{"compound": "the aqueous cleavage of the Si-O bond of Si(OH)3-OH by acid hydrolysis with H3O⁺", "system": "3 further explicit waters, etchant at 1 mol/L, associative path", "method": "ωB97M-V/C-PCM//B3LYP-D4", "remark": "this method missed its lab check; probably too high, as the hydronium must stay beside the bond", "Gibbs energy of the reactant complex relative to the separated reactants (25 °C) [kJ/mol]": 29.1, "Gibbs energy of the first transition state relative to the separated reactants (Si-O forms and H transfer, 25 °C) [kJ/mol]": 64.9, "Gibbs energy of the intermediate relative to the separated reactants (adduct, 25 °C) [kJ/mol]": 60.1, "Gibbs energy of the second transition state relative to the separated reactants (Si-O breaks and H transfer, 25 °C) [kJ/mol]": 63.8, "Gibbs energy of the product complex relative to the separated reactants (25 °C) [kJ/mol]": 32.4}
{"compound": "attack by two HF(aq) on the SiN_x model cluster Si(NH2)3-N(SiH3)2 with rupture of the Si–N bond", "system": "associative route in 1 M pre-associated etchant with 3 extra explicit solvent waters", "method": "LC-ωPBE-D3(BJ)/SMD//B3LYP-D4", "remark": "this method missed its lab check", "Gibbs energy of the reactant complex relative to the separated reactants (25 °C) [kJ/mol]": -13.4, "Gibbs energy of the first transition state relative to the separated reactants (Si-F forms, 25 °C) [kJ/mol]": -4.4, "Gibbs energy of the first intermediate relative to the separated reactants (adduct, 25 °C) [kJ/mol]": -45.6, "Gibbs energy of the second transition state relative to the separated reactants (2 H transfers, 25 °C) [kJ/mol]": -34.4, "Gibbs energy of the second intermediate relative to the separated reactants (adduct, 25 °C) [kJ/mol]": -64.2, "Gibbs energy of the third transition state relative to the separated reactants (Si-F forms, 25 °C) [kJ/mol]": -55.0}
{"compound": "the aqueous cleavage of the Ti-N bond of Ti(OOH)(OH)2-NHTi(OH)3 (a cluster model of titanium nitride in peroxide) by H3PO4", "system": "3 further explicit waters, etchant at 1 mol/L, a path on which the metal first binds the new group", "method": "ωB97M-V/SMD//B3LYP-D4", "remark": "this method missed its lab check; includes the metal's uptake of water; the metal may hold too few waters; forms with a further bridge, which can be much lower, were left out", "Gibbs energy of the reactant complex relative to the separated reactants (25 °C) [kJ/mol]": -13.0, "Gibbs energy of the first transition state relative to the separated reactants (Ti-O forms, 25 °C) [kJ/mol]": 24.9, "Gibbs energy of the first intermediate relative to the separated reactants (with the bond whole and a new group other than water on the metal, 25 °C) [kJ/mol]": 11.6, "Gibbs energy of the second intermediate relative to the separated reactants (with the bond whole and a new group other than water on the metal, 25 °C) [kJ/mol]": -36.1, "Gibbs energy of the third transition state relative to the separated reactants (Ti-N breaks, 25 °C) [kJ/mol]": -4.7, "Gibbs energy of the product complex relative to the separated reactants (25 °C) [kJ/mol]": -81.6}
{"compound": "Si–O bond cleavage by aqueous H2PO4⁻ in the low-k organosilicate cluster model Si(OSiH3)2(CH3)-OSiH3", "system": "associative attack at 1 molar etchant, with 3 more water molecules included explicitly", "method": "ωB97M-V/SMD//B3LYP-D4", "remark": "this method missed its lab check", "Gibbs energy of the reactant complex relative to the separated reactants (25 °C) [kJ/mol]": 25.7, "Gibbs energy of the first transition state relative to the separated reactants (Si-O forms, 25 °C) [kJ/mol]": 61.3, "Gibbs energy of the intermediate relative to the separated reactants (adduct, 25 °C) [kJ/mol]": 55.2, "Gibbs energy of the second transition state relative to the separated reactants (Si-O breaks and H transfer, 25 °C) [kJ/mol]": 76.2, "Gibbs energy of the product complex relative to the separated reactants (25 °C) [kJ/mol]": 21.1}
{"compound": "hydrolytic Si–Br bond cleavage by aqueous acid (H3O⁺) in the Si(SiH3)3–Br cluster model of halogen-etched Si", "system": "associative attack at 1 molar etchant, with 3 more water molecules included explicitly", "method": "ωB97M-V/SMD//B3LYP-D4", "remark": "this method missed its lab check; a structure keeps a stray imaginary mode; probably too high, as the hydronium must stay beside the bond", "Gibbs energy of the reactant complex relative to the separated reactants (25 °C) [kJ/mol]": 32.2}
{"compound": "the aqueous cleavage of the Ge-H bond of GeH(GeH3)2-H (a cluster model of germanium) by F⁻", "system": "2 further explicit waters, etchant at 1 mol/L, direct path with no adduct", "method": "ωB97M-V/C-PCM//B3LYP-D4", "remark": "this method missed its lab check", "Gibbs energy of the reactant complex relative to the separated reactants (25 °C) [kJ/mol]": 40.1, "Gibbs energy of the transition state relative to the separated reactants (Ge-F forms, Ge-H breaks and H transfer, 25 °C) [kJ/mol]": 169.6, "Gibbs energy of the product complex relative to the separated reactants (25 °C) [kJ/mol]": 39.8}
{"compound": "aqueous cleavage of the Ge-O bond of Ge(GeH3)3-OH (a cluster model of germanium) by F⁻", "system": "associative attack at 1 molar etchant, with 3 more water molecules included explicitly", "method": "ωB97M-V/C-PCM//B3LYP-D4", "remark": "this method missed its lab check", "Gibbs energy of the reactant complex relative to the separated reactants (25 °C) [kJ/mol]": 29.6, "Gibbs energy of the intermediate relative to the separated reactants (adduct, 25 °C) [kJ/mol]": 41.3, "Gibbs energy of the second transition state relative to the separated reactants (Ge-O breaks and H transfer, 25 °C) [kJ/mol]": 66.8, "Gibbs energy of the product complex relative to the separated reactants (25 °C) [kJ/mol]": 46.7}
{"compound": "reaction in which water, assisted by HF, cleaves the B–F bond of [B(OH)F2-F]⁻ in aqueous solution", "system": "microsolvated by 3 additional H2O, c(etchant) = 1 mol/L, dissociative path", "method": "DLPNO-CCSD(T)/CBS//B3LYP-D4 plus ωB97M-V/SMD solvation", "remark": "this method missed its lab check", "Gibbs energy of the reactant complex relative to the separated reactants (25 °C) [kJ/mol]": 23.2, "Gibbs energy of the first transition state relative to the separated reactants (B-F breaks and H transfer, 25 °C) [kJ/mol]": 82.6, "Gibbs energy of the intermediate relative to the separated reactants (with the bond broken and nothing in its place, 25 °C) [kJ/mol]": 79.1, "Gibbs energy of the product complex relative to the separated reactants (25 °C) [kJ/mol]": 47.0}
{"compound": "the aqueous cleavage of the In-O bond of [In(OH)3-OSi(OH)3]⁻ (a cluster model of a silicate of In) by water", "system": "3 further explicit waters, in pure water, hydrolysis", "method": "ωB97M-V/SMD//B3LYP-D4", "remark": "this method missed its lab check; includes the metal's uptake of water; the metal may hold too few waters; forms with a further bridge, which can be much lower, were left out", "Gibbs energy of the reactant complex relative to the separated reactants (25 °C) [kJ/mol]": -1.5, "Gibbs energy of the transition state relative to the separated reactants (In-O breaks, 25 °C) [kJ/mol]": 21.9, "Gibbs energy of the product complex relative to the separated reactants (25 °C) [kJ/mol]": 10.0}
{"compound": "the aqueous cleavage of the Si-N bond of Si(NHSiH3)2F-NHSiH3 (a cluster model of silicon nitride) by HF with H3O⁺", "system": "3 further explicit waters, etchant at 1 mol/L, its parts already together, associative path", "method": "r2SCAN-D4/SMD//B3LYP-D4", "remark": "this method missed its lab check", "Gibbs energy of the reactant complex relative to the separated reactants (25 °C) [kJ/mol]": 22.1, "Gibbs energy of the first transition state relative to the separated reactants (Si-F forms, 25 °C) [kJ/mol]": 33.6, "Gibbs energy of the first intermediate relative to the separated reactants (adduct, 25 °C) [kJ/mol]": -11.1, "Gibbs energy of the second intermediate relative to the separated reactants (adduct, 25 °C) [kJ/mol]": -11.5, "Gibbs energy of the second transition state relative to the separated reactants (H transfer, 25 °C) [kJ/mol]": -13.4, "Gibbs energy of the third intermediate relative to the separated reactants (adduct, 25 °C) [kJ/mol]": -18.5}
{"compound": "aqueous Si(OSiH3)2(OCH3)-OSiH3 + HF + H3O⁺ reaction (Si–O cleavage, SiO2 cluster model)", "system": "associative route in 1 M pre-associated etchant with 3 extra explicit solvent waters", "method": "r2SCAN-D4/SMD//B3LYP-D4", "remark": "this method missed its lab check", "Gibbs energy of the reactant complex relative to the separated reactants (25 °C) [kJ/mol]": 19.5, "Gibbs energy of the first transition state relative to the separated reactants (Si-F forms and 3 H transfers, 25 °C) [kJ/mol]": 61.8, "Gibbs energy of the first intermediate relative to the separated reactants (adduct, 25 °C) [kJ/mol]": 28.7, "Gibbs energy of the second transition state relative to the separated reactants (2 H transfers, 25 °C) [kJ/mol]": 45.5, "Gibbs energy of the second intermediate relative to the separated reactants (adduct, 25 °C) [kJ/mol]": 45.7, "Gibbs energy of the third transition state relative to the separated reactants (Si-O breaks, 25 °C) [kJ/mol]": 46.7}
{"compound": "solution-phase oxidation by HO2⁻ of the Si–Ge linkage in Si(OH)3–GeH3 (a cluster mimicking SiGe, with water as solvent)", "system": "3 additional explicit water molecules, 1 M etchant, stepwise oxidation", "method": "r2SCAN-D4/SMD//B3LYP-D4", "remark": "this method missed its lab check", "Gibbs energy of the reactant complex relative to the separated reactants (25 °C) [kJ/mol]": -24.4, "Gibbs energy of the first transition state relative to the separated reactants (Si-O forms, 25 °C) [kJ/mol]": 15.0, "Gibbs energy of the intermediate relative to the separated reactants (adduct, 25 °C) [kJ/mol]": -4.1, "Gibbs energy of the second transition state relative to the separated reactants (Ge-O forms, Si-Ge breaks, O-O breaks and H transfer, 25 °C) [kJ/mol]": -16.0, "Gibbs energy of the product complex relative to the separated reactants (25 °C) [kJ/mol]": -467.3}
{"compound": "solution-phase oxidation by ClO⁻ of the Ge–Si linkage in GeH2(SiH3)–SiH3 (a cluster mimicking SiGe, with water as solvent)", "system": "3 additional explicit water molecules, 1 M etchant, single-step oxidation", "method": "ωB97M-V/C-PCM//B3LYP-D4", "remark": "this method missed its lab check", "Gibbs energy of the reactant complex relative to the separated reactants (25 °C) [kJ/mol]": 40.2, "Gibbs energy of the transition state relative to the separated reactants (Ge-O forms, Si-O forms, Ge-Si breaks and O-Cl breaks, 25 °C) [kJ/mol]": 55.5, "Gibbs energy of the product complex relative to the separated reactants (25 °C) [kJ/mol]": -372.3}
{"compound": "aqueous cleavage of the B-O bond of B(OH)2-OSi(OH)3 (a cluster model of borosilicate glass) by NH2OH (by its O)", "system": "associative attack at 1 molar etchant, with 3 more water molecules included explicitly", "method": "ωB97M-V/C-PCM//B3LYP-D4", "remark": "this method missed its lab check", "Gibbs energy of the reactant complex relative to the separated reactants (25 °C) [kJ/mol]": 17.3, "Gibbs energy of the first transition state relative to the separated reactants (B-O forms, 25 °C) [kJ/mol]": 41.5, "Gibbs energy of the first intermediate relative to the separated reactants (adduct, 25 °C) [kJ/mol]": 5.0, "Gibbs energy of the second transition state relative to the separated reactants (H transfer, 25 °C) [kJ/mol]": 61.1, "Gibbs energy of the second intermediate relative to the separated reactants (adduct, 25 °C) [kJ/mol]": 60.3, "Gibbs energy of the third transition state relative to the separated reactants (B-O breaks, 25 °C) [kJ/mol]": 58.3}
{"compound": "reaction of H2PO4⁻ with the SiGe oxide model cluster Ge(OH)3-OSiH3 in water that breaks the Ge–O bond", "system": "associative attack at 1 molar etchant, with 3 more water molecules included explicitly", "method": "LC-ωPBE-D3(BJ)/SMD//B3LYP-D4", "remark": "this method missed its lab check", "Gibbs energy of the reactant complex relative to the separated reactants (25 °C) [kJ/mol]": 7.6, "Gibbs energy of the first transition state relative to the separated reactants (Ge-O forms, 25 °C) [kJ/mol]": 25.4, "Gibbs energy of the intermediate relative to the separated reactants (adduct, 25 °C) [kJ/mol]": 12.4, "Gibbs energy of the second transition state relative to the separated reactants (Ge-O breaks and H transfer, 25 °C) [kJ/mol]": 30.2, "Gibbs energy of the product complex relative to the separated reactants (25 °C) [kJ/mol]": 10.2}
{"compound": "aqueous cleavage of the Hf-O bond of Hf(OH)3-OSi(OH)3 (a cluster model of a silicate of Hf) by water", "system": "microsolvated by 3 additional waters, hydrolysis in pure water", "method": "r2SCAN-D4/SMD//B3LYP-D4", "remark": "this method missed its lab check; includes the metal's uptake of water; the metal may hold too few waters; forms with a further bridge, which can be much lower, were left out", "Gibbs energy of the reactant complex relative to the separated reactants (25 °C) [kJ/mol]": -45.5, "Gibbs energy of the transition state relative to the separated reactants (Hf-O breaks, 25 °C) [kJ/mol]": -1.0, "Gibbs energy of the product complex relative to the separated reactants (25 °C) [kJ/mol]": -30.8}
{"compound": "H2O2-mediated Si–O bond scission in the SiO2 model cluster Si(OH)2F-OSi(OH)3 in water without cleavage of the etchant's O–O bond", "system": "associative attack at 1 molar etchant, with 3 more water molecules included explicitly", "method": "ωB97M-V/SMD//B3LYP-D4", "remark": "this method missed its lab check", "Gibbs energy of the reactant complex relative to the separated reactants (25 °C) [kJ/mol]": 12.7, "Gibbs energy of the first transition state relative to the separated reactants (Si-O forms and H transfer, 25 °C) [kJ/mol]": 47.9, "Gibbs energy of the first intermediate relative to the separated reactants (adduct, 25 °C) [kJ/mol]": 47.7, "Gibbs energy of the second transition state relative to the separated reactants (H transfer, 25 °C) [kJ/mol]": 71.4, "Gibbs energy of the second intermediate relative to the separated reactants (adduct, 25 °C) [kJ/mol]": 71.4, "Gibbs energy of the third transition state relative to the separated reactants (Si-O breaks, 25 °C) [kJ/mol]": 75.7}
{"compound": "the aqueous cleavage of the Si-Si bond of Si(OH)F-Si on an edge of a ten-atom cage cut from silicon and capped with H, as on a (100) face (a cluster model of silicon) by HF", "system": "3 further explicit waters, etchant at 1 mol/L, associative path", "method": "ωB97M-V/C-PCM//B3LYP-D4", "remark": "this method missed its lab check", "Gibbs energy of the reactant complex relative to the separated reactants (25 °C) [kJ/mol]": 19.3, "Gibbs energy of the first transition state relative to the separated reactants (Si-F forms and 2 H transfers, 25 °C) [kJ/mol]": 48.1, "Gibbs energy of the first intermediate relative to the separated reactants (adduct, 25 °C) [kJ/mol]": 33.9, "Gibbs energy of the second transition state relative to the separated reactants (Si-Si breaks, 25 °C) [kJ/mol]": 66.1, "Gibbs energy of the second intermediate relative to the separated reactants (with the bond broken and a new group on the center, 25 °C) [kJ/mol]": 55.8, "Gibbs energy of the product complex relative to the separated reactants (25 °C) [kJ/mol]": -83.3}
{"compound": "the aqueous cleavage of the Al-O bond of Al(OH)2(H2O)-OAl(OH)2(H2O) (a cluster model of Al2O3) by H2PO4⁻", "system": "3 further explicit waters, etchant at 1 mol/L, a path on which the metal first binds the new group", "method": "r2SCAN-D4/SMD//B3LYP-D4", "remark": "this method missed its lab check; includes the metal's uptake of water; the metal may hold too few waters; forms with a further bridge, which can be much lower, were left out", "Gibbs energy of the reactant complex relative to the separated reactants (25 °C) [kJ/mol]": -27.3, "Gibbs energy of the first transition state relative to the separated reactants (Al-O forms, 25 °C) [kJ/mol]": -12.2, "Gibbs energy of the intermediate relative to the separated reactants (with the bond whole and a new group other than water on the metal, 25 °C) [kJ/mol]": -57.8, "Gibbs energy of the second transition state relative to the separated reactants (Al-O breaks, 25 °C) [kJ/mol]": -19.3, "Gibbs energy of the product complex relative to the separated reactants (25 °C) [kJ/mol]": -47.3}
{"compound": "aqueous cleavage of the Si-O bond of Si(OH)2(O⁻)-OSiH3 (a cluster model of SiO2 in an alkali) by OH⁻", "system": "associative attack at 1 molar etchant, with 3 more water molecules included explicitly", "method": "ωB97M-V/SMD//B3LYP-D4", "remark": "this method missed its lab check; continuum solvation is poor at so high a charge", "Gibbs energy of the reactant complex relative to the separated reactants (25 °C) [kJ/mol]": 0.8, "Gibbs energy of the first transition state relative to the separated reactants (Si-O forms, 25 °C) [kJ/mol]": 53.5, "Gibbs energy of the intermediate relative to the separated reactants (adduct, 25 °C) [kJ/mol]": 37.9, "Gibbs energy of the second transition state relative to the separated reactants (Si-O breaks, 25 °C) [kJ/mol]": 39.1, "Gibbs energy of the product complex relative to the separated reactants (25 °C) [kJ/mol]": -8.2}
{"compound": "cleavage of the Si–O bond in Si(OH)3-OH by aqueous NH2O⁻", "system": "associative attack at 1 molar etchant, with 3 more water molecules included explicitly", "method": "ωB97M-V/C-PCM//B3LYP-D4", "remark": "this method missed its lab check", "Gibbs energy of the reactant complex relative to the separated reactants (25 °C) [kJ/mol]": -39.2, "Gibbs energy of the first transition state relative to the separated reactants (Si-O forms, 25 °C) [kJ/mol]": 9.6, "Gibbs energy of the intermediate relative to the separated reactants (adduct, 25 °C) [kJ/mol]": 1.1, "Gibbs energy of the second transition state relative to the separated reactants (Si-O breaks, 25 °C) [kJ/mol]": 30.9, "Gibbs energy of the product complex relative to the separated reactants (25 °C) [kJ/mol]": -17.7}
{"compound": "Si–H bond oxidation in Si(OH)F2-H by aqueous HO2⁻", "system": "3 additional explicit water molecules, 1 M etchant, stepwise oxidation", "method": "r2SCAN-D4/SMD//B3LYP-D4", "remark": "this method missed its lab check", "Gibbs energy of the reactant complex relative to the separated reactants (25 °C) [kJ/mol]": -30.8, "Gibbs energy of the intermediate relative to the separated reactants (adduct, 25 °C) [kJ/mol]": -45.7, "Gibbs energy of the second transition state relative to the separated reactants (H-O forms, Si-H breaks, O-O breaks and H transfer, 25 °C) [kJ/mol]": -25.0, "Gibbs energy of the product complex relative to the separated reactants (25 °C) [kJ/mol]": -490.3}
{"compound": "Si-O bond breaking by H2O, with assistance from H2SO4, in the water-solvated Si(OH)3-OSi(OH)3 cluster model of SiO2", "system": "associative route in 1 M pre-associated etchant with 3 extra explicit solvent waters", "method": "PBE0-D3(BJ)/SMD//B3LYP-D4", "remark": "this method missed its lab check", "Gibbs energy of the reactant complex relative to the separated reactants (25 °C) [kJ/mol]": -3.1, "Gibbs energy of the first intermediate relative to the separated reactants (adduct, 25 °C) [kJ/mol]": 54.9, "Gibbs energy of the second transition state relative to the separated reactants (H transfer, 25 °C) [kJ/mol]": 73.2, "Gibbs energy of the second intermediate relative to the separated reactants (adduct, 25 °C) [kJ/mol]": 73.0, "Gibbs energy of the third transition state relative to the separated reactants (Si-O breaks and H transfer, 25 °C) [kJ/mol]": 72.9, "Gibbs energy of the product complex relative to the separated reactants (25 °C) [kJ/mol]": 28.5}
{"compound": "attack of HF in water that splits the In–O bond of the anionic indium silicate model cluster [In(OH)3–OSi(OH)3]⁻", "system": "with 3 extra explicit water molecules and 1 M etchant, route where the new group first attaches to the metal", "method": "PBE0-D3(BJ)/SMD//B3LYP-D4", "remark": "this method missed its lab check; includes the metal's uptake of water; the metal may hold too few waters; forms with a further bridge, which can be much lower, were left out", "Gibbs energy of the reactant complex relative to the separated reactants (25 °C) [kJ/mol]": -26.8, "Gibbs energy of the first transition state relative to the separated reactants (In-F forms, 25 °C) [kJ/mol]": -4.3, "Gibbs energy of the first intermediate relative to the separated reactants (with the bond whole and a new group other than water on the metal, 25 °C) [kJ/mol]": -33.3, "Gibbs energy of the second transition state relative to the separated reactants (2 H transfers, 25 °C) [kJ/mol]": -3.4, "Gibbs energy of the second intermediate relative to the separated reactants (with the bond whole and a new group other than water on the metal, 25 °C) [kJ/mol]": -17.6, "Gibbs energy of the third transition state relative to the separated reactants (In-O breaks, 25 °C) [kJ/mol]": -9.2}